Computed values

Task: estimate the r²SCAN on HSE06 geometries result for the complex formed by yttrium on the aluminum site and oxygen on the nitrogen site in AlN (aluminum nitride) (charge 0, spin 1/2, about C1 symmetry, nucleus: Al with 4 N at 1.85 to 1.90 Å, 5.37 Å from the atom with the most spin) (remark: this charge is never the stable one; the isotropic part lacks core polarization).
Answer: isotropic ²⁷Al hyperfine coupling a 15.3 MHz and axial ²⁷Al hyperfine coupling b (A∥ = a + 2b) 0.75 MHz

Q: What does r²SCAN on HSE06 geometries give for Hf on Al's site next to Hf on Al's site in α-Al2O3 in R-3c (charge -1, spin 1/2, about Ci symmetry, nucleus: Al with 6 O at 1.85 to 1.99 Å, 3.57 Å from the atom with the most spin, mean of 2 alike) (remark: the isotropic part lacks core polarization)?
A: The isotropic ²⁷Al hyperfine coupling a is 9.20 MHz and the axial ²⁷Al hyperfine coupling b (A∥ = a + 2b) is 0.59 MHz.